First-principles data

At the DFT-PBEsol level, half-Heusler MgPtSb (+1% equibiaxial strain in (110)) (remark: without LO-TO splitting) shows a highest zone-center phonon frequency of 239 cm-1.
According to DFT (LDA), Au2 Sn1 (space group I4/mcm) has a formation energy of -0.10 eV/atom.